Task: estimate the CHGNet 0.3.0 (machine-learned potential) result for RhNa2 (Fm-3m, No. 225) (under an applied pressure of 1 GPa) (remark: without LO-TO splitting).
Answer: highest phonon wavenumber at q = 0 (without LO–TO splitting) 174 cm^-1

Task: estimate the DFT-PBEsol result for NiPtFe (I4mm, No. 107) (+2.4% biaxial strain parallel to (110), zero out-of-plane strain) (remark: without LO-TO splitting).
Answer: highest phonon wavenumber at q = 0 (without LO–TO splitting) 257 cm^-1

Q: What does PET-OMat-S (machine-learned potential) give for Ir2In3 (P-3m1) (remark: without LO-TO splitting)?
A: The highest phonon wavenumber at q = 0 (without LO–TO splitting) is 188 cm^-1.

Q: What does DFT-r2SCAN give for ThCr2Si2-type Ni2LaAs2 ((001) plane strained biaxially by +1.5%) (remark: without LO-TO splitting)?
A: The highest phonon wavenumber at q = 0 (without LO–TO splitting) is 230 cm^-1.

Q: What does DFT-r2SCAN give for InAlPSb (R3m) (+2.4% uniaxial strain along [1-100], other dimensions held) (remark: without LO-TO splitting)?
A: The highest phonon wavenumber at q = 0 (without LO–TO splitting) is 418 cm^-1.

Task: estimate the optB88-vdW result for zinc silicon arsenide (R3m, No. 160) (remark: without LO-TO splitting).
Answer: highest phonon wavenumber at q = 0 (without LO–TO splitting) 403 cm^-1

Task: estimate the HSE12s+SOC result for Pt3Rh (Pm-3m) (at 4 GPa) (remark: without LO-TO splitting).
Answer: highest phonon wavenumber at q = 0 (without LO–TO splitting) 216 cm^-1

Q: What does DFT-HSE06 give for ScYO4 (Cm, No. 8) (under an applied pressure of 9 GPa) (remark: without LO-TO splitting)?
A: The highest phonon wavenumber at q = 0 (without LO–TO splitting) is 1043 cm^-1.

Task: estimate the MACE-MPA-0+D3(BJ) (machine-learned potential) result for ordered GaP0.5As0.5 (P3m1, No. 156) (+1.12% shear deformation between [11-20] and [1-100]) (remark: without LO-TO splitting).
Answer: highest phonon wavenumber at q = 0 (without LO–TO splitting) 365 cm^-1

Q: What does DFT-PBEsol give for PbSnTl2S3 (Cm, No. 8) (remark: without LO-TO splitting)?
A: The highest phonon wavenumber at q = 0 (without LO–TO splitting) is 250 cm^-1.

Q: What does PET-OMAD-S+D3(BJ) (machine-learned potential) give for Li2Nb2Se3S (P3m1) (-3% uniaxial strain along [11-20]) (remark: without LO-TO splitting)?
A: The highest phonon wavenumber at q = 0 (without LO–TO splitting) is 413 cm^-1.

Q: What does SevenNet-0 (machine-learned potential) give for ordered Mg0.75Hg0.25O (Cmmm, No. 65) (remark: without LO-TO splitting)?
A: The highest phonon wavenumber at q = 0 (without LO–TO splitting) is 546 cm^-1.

Q: What does HISS give for AgCuSrGeS3Se (P1, No. 1) (under an applied pressure of 8 GPa) (remark: without LO-TO splitting)?
A: The highest phonon wavenumber at q = 0 (without LO–TO splitting) is 457 cm^-1.

Q: What does MACE-MPA-0 (machine-learned potential) give for KTlS5 (Cm) (remark: without LO-TO splitting)?
A: The highest phonon wavenumber at q = 0 (without LO–TO splitting) is 448 cm^-1.

Q: What does DFT-r2SCAN give for AlIn6As6Sb (R3m, No. 160) (under an applied pressure of 2 GPa) (remark: without LO-TO splitting)?
A: The highest phonon wavenumber at q = 0 (without LO–TO splitting) is 366 cm^-1.

Task: estimate the PET-OMat-S (machine-learned potential) result for lithium orthoniobate (I-42m, No. 121) (remark: without LO-TO splitting).
Answer: highest phonon wavenumber at q = 0 (without LO–TO splitting) 788 cm^-1

Q: What does DFT-r2SCAN give for cesium lead tribromide (I4/mcm, No. 140) ((110) plane strained biaxially by -0.8%) (remark: without LO-TO splitting)?
A: The highest phonon wavenumber at q = 0 (without LO–TO splitting) is 160 cm^-1.

Task: estimate the DFT-HSE06 result for Ca2O2Cl3 (C2/m) (-3% uniaxial strain along [100], other dimensions held) (remark: without LO-TO splitting).
Answer: highest phonon wavenumber at q = 0 (without LO–TO splitting) 1229 cm^-1

Q: What does r2SCAN+D3(BJ) give for Zr2TiS3Se3 (P3m1, No. 156) (remark: without LO-TO splitting)?
A: The highest phonon wavenumber at q = 0 (without LO–TO splitting) is 342 cm^-1.

Q: What does DFT-PBEsol give for YHfNi (P4/nmm) (remark: without LO-TO splitting)?
A: The highest phonon wavenumber at q = 0 (without LO–TO splitting) is 204 cm^-1.

Q: What does DFT-PBEsol give for ZrSc2CaO6 (R-3, No. 148) (remark: without LO-TO splitting)?
A: The highest phonon wavenumber at q = 0 (without LO–TO splitting) is 690 cm^-1.

Task: estimate the DFT-r2SCAN result for Sn2Ni2ScLa (P-3m1, No. 164) (remark: without LO-TO splitting).
Answer: highest phonon wavenumber at q = 0 (without LO–TO splitting) 228 cm^-1

Task: estimate the DFT-r2SCAN result for Ag2BeGeS4 (I-4, No. 82) (remark: without LO-TO splitting).
Answer: highest phonon wavenumber at q = 0 (without LO–TO splitting) 512 cm^-1

Task: estimate the DFT-r2SCAN result for Pt2RhSc (P4/mmm, No. 123) (remark: without LO-TO splitting).
Answer: highest phonon wavenumber at q = 0 (without LO–TO splitting) 240 cm^-1